First-principles data

Within r2SCAN+rVV10, single-atom Ta on monolayer h-BN (remark: functionals disagree on its spin) is found to have a nearest-neighbor N distance at the lowest-energy site of 2.29 Å, an adsorption height at the most stable site, measured from the clean surface's topmost atom of 2.34 Å, a Bader charge at the most stable site of 0.27 e and an adatom local spin magnetic moment, magnitude, by Hirshfeld analysis at the energetically most favorable site of 4.19 Bohr magnetons.